First-principles data

compound & space group & system & method & remark & d(Si–O) of the most stretched bond at compressive strain ε$_c$ = 14% [Å] & d(Si–O) of the most stretched bond at compressive strain ε$_c$ = 16% [Å] & d(Si–O) of the most stretched bond at compressive strain ε$_c$ = 18% [Å] & d(Si–O) of the most stretched bond at compressive strain ε$_c$ = 19% [Å] & d(Si–O) of the most stretched bond at compressive strain ε$_c$ = 20% [Å] & d(Si–O) of the most stretched bond at compressive strain ε$_c$ = 22% [Å] \\
\hline
SiO$_2$ (silica) & P3$_1$21, no. 152 & α-quartz phase, under uniaxial compressive stress along [0001] & r²SCAN & past the first instability in r2SCAN & 1.607 & 1.607 & 1.607 & 1.607 & 1.608 & 1.609 \\